Simulation summary

Compound  Space group  Theory  Result
Cs3Sc8Zr4O8N8  R-3m  r2SCAN+rVV10  average volume per atom 14 Å^3/atom
SiB12C2  Cm  r²SCAN  mass per unit volume 2.53 g/cm3; formation energy with respect to competing phases -8 meV atom⁻¹; cohesive energy E_c 6.39 eV per atom
(CO2)3(BCl3)  R3  r2SCAN+rVV10  calculated VBM–CBM gap 5.3 eV
BiCu24As7S32  Cm  r2SCANh  calculated VBM–CBM gap 0.4 eV